Calculated properties

Q: What does r²SCAN+rVV10 give for an AbA BcB CaC AbA BcB CaC homostructure of 6 WSe2 layers (stacking listed bottom to top, anions in uppercase) (remark: not checked against measurements)?
A: The fraction of the VBM probability density in layer 6 from the bottom is 16 %, the CBM energy at 0.56 of the distance from Γ to K, referenced to the top-surface vacuum level is -3.977 eV, the projected weight of the lowest-energy conduction band state on layer 1 from the bottom is 23 %, the projected weight of the lowest-energy conduction band state on layer 2 from the bottom is 38 %, the projected weight of the lowest-energy conduction band state on layer 3 from the bottom is 26 % and the projected weight of the lowest-energy conduction band state on layer 4 from the bottom is 10 %.